Calculated properties

At the HSE06 hybrid DFT level, MnGaSn in I4mm (under biaxial strain of +1% in the (001) plane) shows a volume of 20 Å3/atom.

According to DFT (PBEsol), Au3AsTe4 in I-42m (under biaxial strain of +1.5% in the (001) plane) has a volume of 30 Å3/atom.

According to DFT (PBEsol), Ga3BN2P2 in Pm (remark: without LO-TO splitting) has a maximum zone-center phonon frequency (no LO-TO splitting) of 842 cm^-1.

At the LC-ωPBE level, SnGe in Imm2 shows a computed bandgap energy of 4.1 eV.

At the PET-OMat-S (machine-learned potential) level, BaSrCa2Ni4Si4 in I4mm shows a bulk modulus of 35 GPa.

According to MACE-MPA-0+D3(BJ) (machine-learned potential), AlAsSiS in P3m1 has a bulk modulus of 38 GPa.

According to r2SCAN meta-GGA, La5Te in P4/mmm has a density of electronic states g(E) within roughly 0.2 eV on either side of the Fermi level of 1.206 states/eV per atom, a direction-averaged Drude plasma frequency of 3.043 eV, a ħω_p,ab of 3.087 eV, a ħω_p,c of 2.953 eV, a bulk resistivity × MFP, directional mean of 17.26 10⁻¹⁶ Ω m² and a basal-plane ρλ of 15.76 10⁻¹⁶ Ω m².

According to DFT (PBEsol), NbRuAl in P-6m2 has a density of electronic states g(E) within roughly 0.2 eV on either side of the Fermi level of 0.887 states/eV per atom, a mean Fermi speed of 3.842 10⁵ m/s, a shear modulus (VRH average) of 30.45 GPa, a Young's modulus (Voigt–Reuss–Hill average) of 86.97 GPa, a C11 of 310.4 GPa and a C12 of 202.2 GPa.

At the DFT (PBEsol) level, Mn4Fe2SiGe5 in Immm shows a net spin moment of 0.9 μB/atom.

At the DFT (PBEsol) level, BaZnGa3 in I4mm shows a volume of 21 Å3/atom.

At the PET-OMAD-S (machine-learned potential) level, LiO in P-62m (uniaxial strain ε = +2% along [1-100]) shows an orientation-averaged phonon thermal conductivity at 300 K of 5.574 W m⁻¹ K⁻¹, a κ_L perpendicular to c at 300 K of 4.479 W m⁻¹ K⁻¹, a lattice thermal conductivity κ_L along c at 300 K of 7.765 W m⁻¹ K⁻¹ and an average lattice thermal conductivity of the isotopically pure crystal at 300 K of 5.592 W m⁻¹ K⁻¹.

According to optPBE-vdW, Pt2Se3Te in P3m1 (2 GPa) has a density of electronic states g(E) within roughly 0.2 eV on either side of the Fermi level of 0.323 states/eV per atom.